We ran MACE-MPA-0 (machine-learned potential) on BiCaS₂Cl (C2/m) and found that its bulk modulus B0 is 24 GPa.
When Co₂Zr₃Mg (P4/mmm) is calculated with PET-OMat-S (machine-learned potential), the bulk modulus B0 is 85 GPa.
When Al₂Fe₃Ge (P6₃/mmc) is calculated with PBEsol, the bulk modulus B0 is 179 GPa.
When ordered In₀.₅Al₀.₅Po (I4/mcm) is calculated with PBEsol, the bulk modulus B0 is 29 GPa.
When CaCr2O6 (C2/m) is calculated with PET-OMat-S (machine-learned potential), the bulk modulus B0 is 45 GPa.
When Sc4AsTe2Se2 (C2/m) is calculated with r2SCAN, the bulk modulus B0 is 58 GPa.
When Fe₂YLaCSi₂ (Cm) is calculated with PBEsol, the bulk modulus B0 is 114 GPa.
When ZnCuAuRh (F4̄3m) is calculated with PET-OMAD-S (machine-learned potential), the bulk modulus B0 is 175 GPa.
When ZnHg₃CdTe₅ (R3m) is calculated with Stillinger-Weber (force field), the bulk modulus B0 is 45 GPa.
We ran PBEsol on CaIr2Al9 (P6/mmm) and found that its bulk modulus B0 is 88 GPa.
We ran PBEsol on NiFe₅ (C2/m) (remark: not the ground state) and found that its bulk modulus B0 is 265 GPa.
We ran PBEsol on Co₇Mn₃ (P4/mmm) (remark: not the ground state; doubtful) and found that its bulk modulus B0 is 261 GPa.
When Ca₂BaP₂ (P3̄m1) is calculated with PET-MAD-S 1.6 (machine-learned potential), the bulk modulus B0 is 40 GPa.
When PtCaSiGe₂ (I4mm) is calculated with PET-MAD-S 1.6 (machine-learned potential), the bulk modulus B0 is 87 GPa.
When AlZnV₄C₂ (P6̄m2) is calculated with PBEsol, the bulk modulus B0 is 178 GPa.
We ran PET-OMAD-S (machine-learned potential) on NbAgSeS₂ (Cmc2₁) and found that its bulk modulus B0 is 87 GPa.